r²SCAN+rVV10 predicts that acetic acid adsorbed on bare C54-TiSi2(001) (adsorbed without dissociation, 0.64/nm²) (remark: the thin slab distorts; the surface is metastable, as it has a lower form) has a net QTAIM charge of the adsorbate of -1.53 e and a Φ(with adsorbate) − Φ(without adsorbate) of -0.32 eV. DFT (r2SCAN) predicts that the (Cl_{O}–H_{i}) defect complex in Cu2O (Pn-3m, No. 224) (lowest-energy configuration for each charge state) (remark: not checked against measurements) has an algebraically smallest eigenvalue of Pij, the elastic dipole tensor, in the 0 charge state (positive if the crystal expands) of 1.1 eV, an intermediate principal elastic dipole component, charge 0 (sign convention: positive = expansive) of 3.6 eV and a P1 in the 0 charge state (elastic dipole principal values ordered P1 ≥ P2 ≥ P3, positive for dilatation of the crystal) of 7.3 eV. DFT (r2SCAN) predicts that vacancy-assisted diffusion of substitutional W on Ru sites in hcp Ru (path: the lowest for long-range travel) (remark: a rival form or path lies close; the same calculation in PBEsol missed its lab check) has a migration volume (positive if pressure raises the barrier) of 2.9 Å³, a slope of migration energy vs. tensile biaxial strain in the (001) plane of -81 meV/%, a minimum strain derivative of the migration barrier over orientations, uniaxial stress along [100] (tensile strain positive) of -61 meV/% and a maximum strain derivative of the migration barrier over orientations, uniaxial stress along [100] (tensile strain positive) of 25 meV/%. ωB97M-V/SMD//B3LYP-D4 gives hydrolysis of SiF3–OSi(OH)2F (a cluster mimicking SiO2) at the Si–O bond promoted by H3PO4(aq) (3 additional explicit water molecules, 1 M etchant, associative mechanism) (remark: this method missed its lab check; no saddle was found, so a constrained structure stands in for it) a ΔE_elec of TS1 (Si-O formation) vs. separated reactants of -30.2 kJ mol⁻¹. DFT (r2SCAN) gives an O atom (bonded to 1 In, 1 Ga and 1 Zn; 3.06 Å from the defect) at an O vacancy (charge +2; the missing O was bonded to 3 In; nearest metals In at 2.2 Å, In at 2.3 Å, In at 2.4 Å, Zn at 2.8 Å and Ga at 3.4 Å) in melt-quenched amorphous InGaZnO4 (quench rate 3 K/ps) (remark: not checked against measurements; a learned potential made the glass; includes a lasting rearrangement of the glass; without the cell's charged background, about 0.2 eV higher per unit of positive charge; with the core hole its sign may differ) an initial-state O 1s core-level binding energy shift relative to the O average in the defect-free film of -0.14 eV and an initial-state oxygen 1s core-electron binding energy minus that of the same atom without the defect of 0.15 eV. r²SCAN+rVV10//rev-vdW-DF2 gives the reaction Rh(C2H4)2(Cp)* → Rh(C2H4)(Cp)* + C2H4* on Rh(111) (remark: this method puts whole depositions too far uphill; the slab's lower magnetic state isn't used) an energy of reaction with all species adsorbed separately of -1.87 eV. PBEsol (partly with r²SCAN force constants) + T-matrix and Boltzmann transport predicts that the point defect Mo_{Si} in 3C-SiC (neutral charge state, spin moment 2 μB, defect density 1×10²⁰ cm⁻³) (remark: the same calculation in r2SCAN missed its lab check; leaves out scattering by the defect's spin or reorientation; may not be converged in the phonon mesh; from a small supercell, whose images affect the defect strongly) has a phononic thermal conductivity kph at 200 K of 270 W/m-K, a phononic thermal conductivity kph at 400 K of 158 W/m-K and a phononic thermal conductivity kph at 600 K of 113 W/m-K. ωB97M-V//ωB97X-D3(BJ) gives Ir(SiH3)(CO)2⁻(g) → Ir(CO)2(g) + SiH3⁻(g) (remark: not checked against measurements; includes a large, rough spin-orbit shift) a dissociation energy (T = 0 K) of 3.08 eV. DFT (r2SCAN) gives SiC (polytype 3C, space group F-43m, dopant Ga, C-site dopant occupancy 3.12%, concentration 1.5×10²¹ cm⁻³) (neutral dopants on a regular lattice, r2SCAN cell of the dopant-free crystal, SOC off) (remark: not checked against measurements; the valence band edge is ill-defined) a computed mean energy of the minority-spin Ga p level in the gap (above the valence band edge) of 1.02 eV, a computed bottom of the minority-spin Ga p level in the gap (above the valence band edge) of 0.69 eV, a computed top of the minority-spin Ga p level in the gap (above the valence band edge) of 1.28 eV, a filling of the minority-spin Ga p level in the gap of 67 % and a share on Ga of the minority-spin Ga p level in the gap of 30 %. r²SCAN on HSE06 geometries predicts that P on Al's site in wurtzite AlN (P63mc) (charge +1, spin 1/2, about Cs symmetry, nucleus: Al with 4 N at 1.87 to 1.98 Å, 2.86 Å from the atom with the most spin, mean of 2 alike) (remark: this charge is never the stable one) has a ²⁷Al CQ of 4.79 MHz and a spin-up minus spin-down electron count in the atom's Voronoi cell of 0.045 electrons. B2GP-PLYP-D3(BJ)//ωB97X-D3(BJ) gives the reaction TaCl2Br3(g) → TaCl2Br2(g) + Br(g) (remark: not checked against measurements) a bond dissociation energy (BDE) at 0 K of 3.07 eV. r²SCAN on r²SCAN+rVV10 geometries predicts that one Ne atom in hydrogenated amorphous carbon (a-C:H) with 36% H (modelled as C96H54) (at one cell's bottleneck, centred 1.89 Å from the nearest atom of the undisturbed glass, closest contact Ne to H 1.99 Å) (remark: not checked against measurements; the glass is a bond-switching model) has a percolation barrier for permeation through the glass, measured from the free gas of 0.51 eV and a diffusion energy barrier ΔE_diff (top of the easiest pathway through the glass, with the lowest-energy site as zero) of 0.57 eV. B2GP-PLYP-D3(BJ)//ωB97X-D3(BJ) predicts that the gas-phase dissociation Ru(EtCp)Et(CO)2 → Ru(EtCp)(CO)2 + C2H5 (remark: not checked against measurements) has a bond dissociation energy (BDE) at 0 K of 2.34 eV. PBE0-D3(BJ)//ωB97X-D3(BJ) predicts that the gas-phase ion-pair formation e⁻ + ZrMeCl → ZrMe⁺ + Cl⁻ + e⁻ (remark: not checked against measurements; a ground state's spin is unsure) has an Eth (thermochemical, 0 K) of 7.86 eV. ωB97M-V//r²SCAN+rVV10 predicts that the reaction O-Zr(C5H5)(NMe2)2* + H2O + H2O → O-Zr(C5H5)(NMe2)(OH)* + HNMe2 + H2O (co-reactant's ligand exchange; following O-H* + ZrCp(NMe2)3 → O-Zr(C5H5)(NMe2)2* + HNMe2; the grafted Zr is bonded to one O of the surface) on silanol-terminated SiO2(101) in the α-cristobalite structure, αOH = 4.9 OH/nm² (single silanols only) (slab model with a 1.63 nm² lateral cell) (remark: r2SCAN+rVV10 missed its lab check on barriers; a higher saddle may lie on the way) has a forward reaction barrier from the adsorbed state of 0.67 eV, a relative energy of the transition state (zero = separated reactants) of -0.54 eV, an Ea,rev (from adsorbed products) of 0.99 eV and an energetic span of the reaction path, desorption included (largest rise from any state to a later one) of 1.04 eV. DFT (r2SCAN) gives the Σ29 (520)[001] symmetric tilt grain boundary in diamond-cubic Ge (remark: from thin grains and few k-points, so it can be tenths of an eV off; may depend on the cell's size) a computed Eg of 0.73 eV. TASK on r²SCAN geometries predicts that InAs (F-43m) with Tl on 3.12% of the In sites (5.6×10²⁰ cm⁻³) (periodic array of neutral dopants, at the undoped r2SCAN+rVV10 lattice, no spin-orbit coupling) (remark: not checked against measurements) has a ΔE_VBM (doped minus undoped, host cores aligned) of 0.015 eV, a spectral weight retained by the valence band edge of 100 %, a Tl contribution to the valence band maximum of 1.0 %, a conduction-band shift ΔEc relative to the undoped crystal, aligned at the host cores of -0.059 eV, an unfolded weight at the conduction band edge Ec of 98 % and a thallium character of the conduction band edge of 3.8 %. DFT (LDA) gives zinc blende GaN with Mg on 8.33% of the cation sites and Hf on 8.33% of the cation sites (stress-free, one quasi-random Ga40Mg4Hf4N48 cell) (remark: not checked against measurements) a relative energy (wurtzite phase = 0) of 14.1 meV per formula unit. DFT (LDA) predicts that wurtzite GaN with Ca on 16.7% of the cation sites and Si on 16.7% of the cation sites ((0001) film at -2% biaxial strain, one quasi-random Ga32Ca8Si8N48 cell) (remark: not checked against measurements) has a cell length a of 3.143 Å and a lattice constant c of 5.236 Å. DFT (r2SCAN) gives substitutional Tl on the Al sublattice at an anti-phase boundary on (110) in AlAs (F-43m, No. 216) (translated along the interface relative to the ideal geometry, total charge 0) (remark: not checked against measurements; the reference site may not be converged) a ΔE_seg (site adjacent to the fault plane, nearest position, negative = segregation favored) of -0.643 eV. DFT (PBEsol) predicts that non-crystalline Rh80Al20 (melt-quench model) (remark: one sample is partly crystalline; a learned potential made the glass) has a typical dNN(Al–Al) of 3.08 Å, a typical Al-to-nearest-Rh distance of 2.45 Å and a typical dNN(Rh–Rh) of 2.56 Å. rev-vdW-DF2 predicts that the band of the rock of CH3 bonded to Si (the highest in wavenumber of 3 such; 3 modes per cell) at the reacting site after the step O-H* + SiMe3(NMe2) → O-SiMe3* + HNMe2 on hydroxylated monoclinic HfO2(001), with 7.6 bridging OH per nm² (1.1 nm² cell) (remark: such values missed their lab check in r2SCAN+rVV10; the product may have lower forms) has an intensity-weighted average harmonic wavenumber of 834 cm⁻¹. LAK on r²SCAN geometries gives an O atom (bonded to 4 Zn; 3.84 Å from the defect) at an O vacancy (charge +2; the missing O was bonded to 4 Zn; nearest metals Zn at 2.3 Å, Zn at 2.7 Å, Zn at 2.8 Å, Zn at 3.4 Å and Zn at 3.7 Å) in amorphous Ga-Zn oxide (Ga:Zn = 1:5) (remark: such values missed their lab check; a learned potential made the glass) a C_Q(¹⁷O) of -2.83 MHz. r²SCAN ΔSCF on r²SCAN+rVV10 geometries gives a Cl atom (bonded to Si; accepting 2 H bonds from O; one of 2 alike) of intact adsorbed SiCl4 on hydroxylated MgO(111), with 13.1 bridging OH per nm² (coverage 1.09 per nm²) (remark: not checked against measurements; a bond of the surface opens) a Cl 2p3/2 BE shift (reference: Cl attached to Si in SiCl4 vapor) of -5.29 eV, an initial-state contribution to the Cl 2p3/2 core-level shift relative to Cl bonded to Si in gas-phase SiCl4 of -4.10 eV and a final-state contribution to the Cl 2p3/2 core-level shift relative to Cl bonded to Si in gas-phase SiCl4 of -1.19 eV. DD-PBE0 gives O_i defect in amorphous In-Ga-Zn oxide, cation ratio In:Ga:Zn = 5:1:6 (at a site where it rests at charge 0 as a peroxide ion, with O bonded to Ga at 1.88 Å, In at 2.37 Å, and O bonded to Zn at 2.01 Å, Zn at 2.12 Å, In at 2.36 Å) (remark: a learned potential made the glass; not checked against measurements, and a related check on crystals missed; a single hole may be bound too weakly; one site in one model; includes a lasting rearrangement of the glass) a trap depth Ec − Et (0/−) of 1.38 eV, a trap depth Ec − Et (−/2−) of 1.12 eV, a trap level Et − Ev (0/−) of 1.53 eV and a trap level Et − Ev (−/2−) of 1.79 eV. ωB97M-V//ωB97X-D3(BJ) gives the gas-phase release of a singly charged fluorine cation from FeOF⁺ to form FeO (remark: not checked against measurements; the double hybrid and the other functionals disagree; a ground state's spin is unsure) a dissociation energy (T = 0 K) of 11.53 eV. DFT (r2SCAN) gives interstitial H at the Σ5 (310)[001] symmetric tilt grain boundary in bcc Mo (0.31 nm² of boundary per H atom, tensile test along the boundary normal at T = 0 K, in-plane lattice constants held fixed, 52-site bicrystal, shortest in-plane dimension 5.2 Å, boundary separation 13 Å) (remark: not checked against measurements; usually a few % past an instability) a theoretical tensile strength from the maximum of the normal stress–strain curve of 27.2 GPa. LC-ωPBE-D3(BJ)/SMD//B3LYP-D4 gives the OH⁻-induced splitting of the Si–N bond of the water-solvated silicon nitride cluster Si(NH2)3-NHSiH3 (3 additional explicit water molecules, 1 M etchant, associative mechanism) (remark: this method missed its lab check; the change with temperature is unreliable; ωB97M-V's Si-N barriers are far below those from measured etch rates) a base-10 logarithm of the per-bond Eyring rate in s⁻¹ at 80 °C and an etchant concentration of 1 mol L⁻¹ of 0.9. r²SCAN-D4/SMD//B3LYP-D4 gives silicon nitride Si-N hydrolysis (aqueous, H2PO4⁻-assisted, cluster model Si(OH)3-NHSiH3) (3 additional explicit water molecules, 1 M etchant, associative mechanism) (remark: this method missed its lab check; in ωB97M-V/SMD it lies below a neighboring minimum, so is no barrier from that side) a Gibbs free energy of the second transition state (H transfer) relative to the separated reactants at 25 °C of 20.0 kJ mol⁻¹. HISS predicts that the point defect B_{i} in zinc blende Si0.5Ge0.5 (ordered alloy, total magnetic moment 0 μB for q = +1 and 1 μB for q = 0, metastable configuration for q = 0) (remark: one charge is never the lowest (negative U); such values missed their lab check) has a vertical excitation energy from the defect level to the CBM, initial charge state 0 of 1.05 eV and a vertical optical emission energy, defect to valence band, charge 0 before capture of 0.30 eV. HSE06 on r²SCAN geometries predicts that an O atom (bonded to 1 In, 1 Ga and 1 Zn at 1.81 to 2.05 Å) in amorphous oxide with a metal composition of In:Ga:Zn = 1:1:2 (defect-free, melt-quenched sample 6) (remark: such values missed their lab check; a learned potential made the glass) has a C_Q(¹⁷O) of 4.88 MHz. r²SCAN+rVV10 predicts that GaCl3 on wurtzite ZnO(0001) hydroxylated with 5.6 bridging OH per square nanometre (adsorbed without dissociation, 0.92/nm²) (remark: partly dissociated, with a bond stretched by over 18%; the slab has an unscreened polarization field; at best metastable, as a reacted form is lower in r2SCAN+rVV10; a bond of the surface opens) has a shortest interfacial Cl-Zn bond, adsorbate Cl to substrate Zn of 2.31 Å, a shortest interfacial Ga-O bond, adsorbate Ga to substrate O of 1.88 Å and a maximum adsorption-induced Ga–Cl bond length change of 0.441 Å.